[r²SCAN] CaNiAl2 [No. 63]: calculated E_gap = 0.00 eV
[r2SCAN+U] BaCaLaF7 [No. 14], NSP calculation: calculated E_gap = 7.01 eV